Formula & System & Theory & Remark & Result \\
\hline
isolated slab with 8 metal-atom layers built from bulk ferroelectric Pca21 Hf₀.₅Zr₀.₅O₂ in the (101) orientation & polar axis c, Hf and Zr in alternate planes, with 3 HCl taken up on each face per 37 Å² cell & r²SCAN+rVV10 & not checked against measurements; it may have no barrier to the lower form; only metastable & change from the bulk in the spacing between cation layers 1 and 2 (counted from the polarization's positive face) 3.0 %; change from the bulk in the spacing between cation layers 2 and 3 (counted from the polarization's positive face) 16.6 %; change from the bulk in the spacing between cation layers 3 and 4 (counted from the polarization's positive face) -7.5 %; change from the bulk in the spacing between cation layers 4 and 5 (counted from the polarization's positive face) 2.6 %; change from the bulk in the spacing between cation layers 5 and 6 (counted from the polarization's positive face) 0.9 %; change from the bulk in the spacing between cation layers 6 and 7 (counted from the polarization's positive face) 1.1 % \\
the aqueous cleavage of the In-O bond of InCl2(H2O)-OIn(OH)2(H2O) (a cluster model of In2O3) by HF2⁻ & 3 further explicit waters, etchant at 1 mol/L, a path on which the metal first binds the new group & ωB97M-V/C-PCM//B3LYP-D4 & this method missed its lab check; includes the metal's uptake of water; the metal may hold too few waters; forms with a further bridge, which can be much lower, were left out & Gibbs energy of the reactant complex relative to the separated reactants (25 °C) -85.1 kJ/mol; Gibbs energy of the first transition state relative to the separated reactants (In-F forms, 25 °C) -80.1 kJ/mol; Gibbs energy of the first intermediate relative to the separated reactants (with the bond whole and a new group other than water on the metal, 25 °C) -110.3 kJ/mol; Gibbs energy of the second transition state relative to the separated reactants (In-F forms, 25 °C) -83.4 kJ/mol; Gibbs energy of the second intermediate relative to the separated reactants (with the bond whole and a new group other than water on the metal, 25 °C) -125.3 kJ/mol; Gibbs energy of the third transition state relative to the separated reactants (2 H transfers, 25 °C) -83.1 kJ/mol \\
fluorine interstitial (F_i) in a-In-Ga-Zn-O with In:Ga:Zn = 2:1:1 & mean over 3 sites with 2 In around the defect's anion, Fermi level at the conduction band minimum, against ½F2 & HSE06 & a learned potential made the glass; not checked against measurements & formation energy (charge -1) -3.12 eV \\
B4 zinc oxide & In_{Zn}–Cu_{Zn} center, charge +1, spin 1/2, about C1 symmetry, nucleus: Cu with 4 O at 1.91 to 2.14 Å, part of the defect and with the most spin & r²SCAN on HSE06 geometries & transition-metal guests' couplings missed their lab check; much of the isotropic part may be the PAW potential's error; the orbital term is left out, and may be large & isotropic ⁶³Cu hyperfine coupling a -190 MHz \\